DFT results

collision-limit rate theory on PW6B95-D3(BJ)//ωB97X-D3(BJ) gives the gas-phase ligand-exchange reaction NbHF₄ + BH₃ → NbH₂F₃ + BH₂F (remark: not checked against measurements; no saddle was found, and the real rate may be far lower) a log10 k∞ at 100 °C (upper limit, k∞ in cm³ molecule⁻¹ s⁻¹) of -11.3, a log10 k∞ at 200 °C (upper limit, k∞ in cm³ molecule⁻¹ s⁻¹) of -10.7, a log10 k∞ at 300 °C (upper limit, k∞ in cm³ molecule⁻¹ s⁻¹) of -10.3 and a log10 k∞ at 400 °C (upper limit, k∞ in cm³ molecule⁻¹ s⁻¹) of -10.1.
r²SCAN predicts that AlN (F4̄3m) ((111)[1̄1̄2] shear loading, all other σij = 0) (remark: past the first instability in r2SCAN) has a stored elastic energy under 42% shear deformation of 662.3 meV per atom.